the reaction Ru(CH3)(CO)* → Ru(CH3)* + CO* on Ru(0001) by harmonic transition-state theory on rev-vdW-DF2 (remark: this method missed its lab check on barriers) → log10 kf(200 °C) in s⁻¹ 10.1, log10 kf(300 °C) in s⁻¹ 10.6, log10 kf(400 °C) in s⁻¹ 11.0, log10 of the reverse rate coefficient in s⁻¹ per surface site at 300 °C, for unit coverages of the reacting species 8.9
loss of one Si atom from adsorbed SiCH3 to the Mo(110) surface, leaving CH3* and Si*, at a carbon precoverage of 12.5 atoms per nm², 1.12 nm² surface supercell by harmonic transition-state theory on r2SCAN+rVV10//rev-vdW-DF2 (remark: the same calculation in rev-vdW-DF2 missed its lab check on clean surfaces' barriers; the surface itself rearranges; the layer rearranges into a lower form than its reference; the layer has a lower arrangement that the search missed; the barrier may be too high, as the path starts above the reactants' lowest state; counts from the reactant's rearranged layer; the top may be too high, as its layer is in a higher form than the reactant's; may include a further rebuilding of the surface; the barrier may be too low, as DFT didn't follow the whole path) → log10 kf(200 °C) in s⁻¹ -6.8, log10 kf(300 °C) in s⁻¹ -3.5, log10 kf(400 °C) in s⁻¹ -1.1